First-principles data

When a surface Pt atom (bonded to 9 Pt, and to N of the adsorbate; 0.1 Å above the adsorbate-free surface's top heavy atom; one of 3 alike) beside adsorbed atomic N on adsorbate-free Pt(111) (surface concentration Γ = 0.94 nm⁻²) is calculated with RPBE ΔSCF on r²SCAN+rVV10 geometries, the Pt 4f7/2 BE (vs. EF, one-point calibration to experiment) is 71.46 eV and the ΔEB(Pt 4f7/2) relative to the substrate line is 0.40 eV.